DFT results

crystal  space group  theory  result
CaCdF8U  I-4m2  r2SCAN+U  mean Bader charge (Ca) 1.71 e; mean Bader charge (Cd) 1.55 e; mean Bader charge (U) 2.90 e; mean Bader charge (F) -0.77 e
Ba2DyNbO6  Fm-3m  r²SCAN  mean Bader charge (Ba) 1.59 e; mean Bader charge (Dy) 2.16 e; mean Bader charge (Nb) 2.87 e; mean Bader charge (O) -1.37 e
NiPd2Cu2  C2/m  r²SCAN  mean Bader charge (Ni) 0.23 e; mean Bader charge (Pd) -0.29 e; mean Bader charge (Cu) 0.18 e
C28H46Pb  P-1  r2SCAN+rVV10  mean Bader charge (Pb) 0.93 e; mean Bader charge (C) -0.04 e; mean Bader charge (H) 0.00 e
LaPt4Ga2Al  R-3m  r²SCAN  mean Bader charge (La) 1.69 e; mean Bader charge (Pt) -1.33 e; mean Bader charge (Ga) 0.70 e; mean Bader charge (Al) 2.22 e
Ga2NV3  P4_132  r²SCAN  mean Bader charge (V) 0.96 e; mean Bader charge (Ga) -0.59 e; mean Bader charge (N) -1.70 e
BiGaIn2  P2_1/m  r2SCAN+rVV10  mean Bader charge (In) 0.16 e; mean Bader charge (Ga) -0.14 e; mean Bader charge (Bi) -0.18 e
InMoO6Sr2  P2_1/c  r2SCAN+U  mean Bader charge (Sr) 1.63 e; mean Bader charge (In) 1.98 e; mean Bader charge (Mo) 2.65 e; mean Bader charge (O) -1.31 e